Calculated properties

crystal, space group, method, theoretical direct band gap [eV]
Si7C, No. 121, r²SCAN0, 1.719